MACE-MPA-0 (machine-learned potential) run on SiC7 (P-42m), neutral H interstitial, under +0.8% of biaxial strain in the (001) plane, 32-atom cell, C-rich finished: energy of formation = 0.9 eV
GGA-PBEsol run on stannite Cu2CdGeSe4 (I-42m), neutral Cd vacancy, 32-atom cell, from the pure elements finished: energy of formation = 1.6 eV
PET-OMat-S (machine-learned potential) run on MoAl₅ (#182), neutral vacant Al site (site 2 of 3), 48-atom supercell, Al-rich conditions finished: energy of formation = 1.5 eV
LDA run on Ge2Si (Pmn21), neutral Si-on-Ge antisite (next to 4 Ge), 24-atom cell, Ge-rich (remark: doubtful: it includes the strain energy of another functional's geometry) finished: energy of formation = 0.0 eV
GGA-PBE run on LuCu4Al8 (Immm), neutral Al-on-Cu antisite, 26-atom cell, from the pure elements finished: energy of formation = 1.3 eV
r²SCAN run on ZrTi₂C₃ (#164), neutral vacant Zr site, relative to the pure elements, supercell of 24 atoms finished: energy of formation = 9.0 eV
PET-OMat-S+D3(BJ) (machine-learned potential) run on chalcopyrite ZnGeP2 (I-42d), neutral Zn vacancy, 32-atom cell, from the pure elements finished: energy of formation = 2.7 eV
r2SCAN+D3(BJ) run on TaWSe₄ (#164), neutral interstitial H, relative to the pure elements, supercell of 36 atoms (remark: doubtful: the cell's symmetry or starting geometry may have kept it from a lower structure) finished: energy of formation = 1.0 eV
LDA run on GaAlPSb (#25), neutral Ga-on-Al antisite, relative to the pure elements, supercell of 32 atoms (remark: doubtful: it includes the strain energy of another functional's geometry) finished: energy of formation = 0.3 eV
GGA-PBE run on Al₃N₂P (#156), neutral vacant Al site (site 3 of 6), relative to the pure elements, supercell of 36 atoms finished: energy of formation = 4.7 eV
GGA-PBE run on WMoAl₁₀ (#149), neutral W-on-Al antisite (site 4 of 5), relative to the pure elements, supercell of 36 atoms finished: energy of formation = 1.0 eV
r2SCAN+SOC run on WMoN2 (P3m1), neutral N vacancy (next to 1 Mo and 3 W), 36-atom cell, from the pure elements (remark: doubtful: it includes the strain energy of another functional's geometry) finished: energy of formation = 1.3 eV
GGA-PBEsol run on ScCu₂N₂I (#187), neutral vacant Sc site, relative to the pure elements, supercell of 24 atoms (remark: doubtful: a reported test of magnetic order or of stability may not show what is said of it) finished: energy of formation = 4.6 eV
GGA-PBEsol run on Ge₂SiN₄ (#9), neutral vacant Si site, relative to the pure elements, supercell of 28 atoms finished: energy of formation = 10.4 eV
GGA-PBEsol run on Ag₃Cu₃AlSn (#6), neutral vacant Sn site, relative to the pure elements, supercell of 32 atoms (remark: doubtful: it includes the strain energy of another functional's geometry) finished: energy of formation = 1.6 eV
GGA-PBEsol run on AlB₃P₄ (#215), neutral P self-interstitial, relative to the pure elements, supercell of 32 atoms finished: energy of formation = 3.2 eV
GGA-PBEsol run on Ge₃Si₃N₈ (#6), neutral vacant N site (site 5 of 8), relative to the pure elements, supercell of 28 atoms finished: energy of formation = 5.5 eV
LDA run on PdNiGe (#31), neutral vacant Pd site (site 2 of 2), relative to the pure elements, supercell of 24 atoms (remark: doubtful: it includes the strain energy of another functional's geometry) finished: energy of formation = 1.1 eV
GGA-PBEsol run on Cd₃BeS₂Se₂ (#35), neutral Cd-on-Be antisite, relative to the pure elements, supercell of 32 atoms finished: energy of formation = 0.6 eV
PBE+D3(BJ) run on InGaN₂ (#160), neutral In-on-Ga antisite, relative to the pure elements, supercell of 28 atoms (remark: doubtful: it includes the strain energy of another functional's geometry) finished: energy of formation = 1.1 eV
SCAN run on CsRbH2 (R-3m), neutral Rb-on-Cs antisite, 28-atom cell, from the pure elements (remark: doubtful: it includes the strain energy of another functional's geometry) finished: energy of formation = 0.0 eV
AM05 run on InGaMgO₄ (#160), neutral In-on-Ga antisite, relative to the pure elements, supercell of 28 atoms (remark: doubtful: it includes the strain energy of another functional's geometry) finished: energy of formation = 1.1 eV
GGA-PBE run on Si₂CGe (#160), neutral Si-on-C antisite, relative to the pure elements, supercell of 28 atoms (remark: doubtful: it includes the strain energy of another functional's geometry) finished: energy of formation = 0.1 eV
PBE+D3(BJ) run on Sb2TeSe (P3m1), neutral Sb vacancy (site 1 of 6), 36-atom cell, from the pure elements (remark: doubtful) finished: energy of formation = 1.3 eV
rev-vdW-DF2 run on NiPS3 (C2/m), neutral Ni-on-S antisite (site 2 of 2), 30-atom cell, from the pure elements finished: energy of formation = 1.5 eV
GGA-PBEsol run on Nb5CN4 (I4/m), neutral O interstitial, 30-atom cell, from the pure elements finished: energy of formation = 1.3 eV
PET-MAD-S 1.6 (machine-learned potential) run on TaW₃Se₄Te₄ (#156), neutral Te-on-Se antisite (site 1 of 4), relative to the pure elements, supercell of 36 atoms (remark: doubtful: it includes the strain energy of another functional's geometry) finished: energy of formation = 0.7 eV
GGA-PBE run on InGa₄Al₂Sb₇ (#1), neutral Al-on-Sb antisite (site 5 of 7), relative to the pure elements, supercell of 28 atoms finished: energy of formation = 1.6 eV
r²SCAN run on O3-NaTiO₂, neutral Ti-on-Na antisite, relative to the pure elements, supercell of 28 atoms (remark: doubtful: it includes the strain energy of another functional's geometry) finished: energy of formation = 1.4 eV
GGA-PBE run on B2 CoFe (#221), neutral vacant Co site, 32-atom supercell, Co-rich conditions finished: energy of formation = 1.6 eV
PET-OMAD-S (machine-learned potential) run on NbSe₂ (niobium diselenide) (#194), neutral vacant Se site, 24-atom supercell, Nb-rich conditions (remark: doubtful: it includes the strain energy of another functional's geometry) finished: energy of formation = 1.3 eV
LDA run on HfTa₂Ge₆ (#21), neutral vacant Ge site (next to 5 Ge, 3 Hf and 2 Ta), relative to the pure elements, supercell of 36 atoms (remark: doubtful: it includes the strain energy of another functional's geometry) finished: energy of formation = 2.1 eV